DFT results

| Crystal | Symmetry | Case | Functional | Remark | Result |
|---|---|---|---|---|---|
| MgZn2S3 | No. 44 | - | hybrid DFT (HSE06) | - | computed minimum direct band gap 3.707 eV |
| ordered In0.5Ga0.5I3 | No. 5 | - | PET-MAD-S 1.6+D3(BJ) (machine-learned potential) | - | arithmetic mean of the Voigt and Reuss shear moduli 9.31 GPa; isotropic Young's modulus in the Voigt–Reuss–Hill (VRH) scheme 23.15 GPa; Poisson's ratio (Hill) 0.243 |
| hcp elemental ruthenium | No. 194 | - | PBEsol+DMFT | - | long-time d-shell moment in the paramagnet (maximum over sites) 0.092 Bohr magnetons; maximum instantaneous local moment of a d shell 1.585 Bohr magnetons; mass enhancement factor 1.185 |
| calcium dicarbide-III | - | - | DFT-LDA | - | computed minimum direct band gap 2.532 eV |
| ordered Mg0.2Zn0.8S | No. 82 | - | DFT-LDA | - | E_f -1.1 eV per atom |
| MgCuInSn | No. 156 | - | optB86b-vdW | - | E_f -0.1 eV per atom |
| LaTa2Ge2 | I4/mmm | - | DFT (PBEsol) | without LO-TO splitting | ω_max(Γ) 238 cm-1 |
| Ag4TiTe4 | I-42m | -4.5% biaxial strain in the (110) plane | hybrid DFT (HSE06) | - | computed E_g 1.5 eV |